[r2SCAN] hcp Fe (P63/mmc): density ρ = 7.62 g/cm3, energy above the lowest-energy combination of other phases = 168 meV/atom, E_coh = 4.50 eV per atom, DOS at EF = 1.04 per eV per atom [experiment: density = 8.28 g/cm³ (ϵ (hcp), 300 K, high-pressure phase, extrapolated to zero pressure); Fe (Im-3m): cohesive energy = 4.28 eV per atom]
[r2SCAN+rVV10] ZrTaV2Se6 (P-3c1): density ρ = 6.77 g/cm3, energy above the lowest-energy combination of other phases = 43 meV/atom, E_coh = 5.20 eV per atom, DOS at EF = 0.44 per eV per atom
[r2SCAN] iron selenide (FeSe) (P42/mnm, tetragonal): density ρ = 5.10 g/cm3, energy above the lowest-energy combination of other phases = 115 meV/atom, E_coh = 3.89 eV per atom [experiment: FeSe (P4/nmm): density = 6.78 g/cm³, cohesive energy = 707 kJ/mol (heats of formation)]
[r2SCAN] tantalum lead selenide (Ta2PbSe) (P4/nmm, tetragonal): density ρ = 11.79 g/cm3, energy above the lowest-energy combination of other phases = 23 meV/atom, E_coh = 5.69 eV per atom, DOS at EF = 0.61 per eV per atom
[r2SCAN+rVV10] Al2Te3 (P21/m): density ρ = 4.41 g/cm3, E_coh = 3.51 eV per atom [experiment: Al2Te3 (disordered-vacancy wurtzite type, P63mc): density = 4.54 g/cm³; Al2Te3 (phase not stated): cohesive energy = 3.36 eV per atom (heats of formation)]
[r2SCAN+rVV10] Zn9Be2Mn2As2Te10 (P42/nmc): density ρ = 5.58 g/cm3, energy above the lowest-energy combination of other phases = 27 meV/atom, E_coh = 2.91 eV per atom
[r2SCAN] strontium cobalt niobium nitride (Sr3CoNbN4) (P21/c, monoclinic): density ρ = 5.06 g/cm3, energy above the lowest-energy combination of other phases = 112 meV/atom, E_coh = 4.91 eV per atom
[r2SCAN] iron nickel silicide (FeNi3Si2) (Pmc21, orthorhombic): density ρ = 7.37 g/cm3, energy above the lowest-energy combination of other phases = 37 meV/atom, E_coh = 5.08 eV per atom, DOS at EF = 0.50 per eV per atom
[r2SCAN+rVV10] BeNiHfS4 (Pnma): density ρ = 5.04 g/cm3, energy above the lowest-energy combination of other phases = 93 meV/atom, E_coh = 5.15 eV per atom
[r2SCAN] titanium tantalum vanadium nitride (Ti2TaVN6) (P2221, orthorhombic): density ρ = 5.58 g/cm3, energy above the lowest-energy combination of other phases = 82 meV/atom, E_coh = 6.40 eV per atom, DOS at EF = 0.37 per eV per atom
[optB86b-vdW] NaSnTe (P-3m1): density ρ = 3.96 g/cm3, energy above the lowest-energy combination of other phases = 146 meV/atom, DOS at EF = 0.12 per eV per atom
[r2SCAN+rVV10] tungsten telluride (W2Te3) (P-1, triclinic): density ρ = 7.06 g/cm3, energy above the lowest-energy combination of other phases = 72 meV/atom, E_coh = 4.89 eV per atom, DOS at EF = 0.32 per eV per atom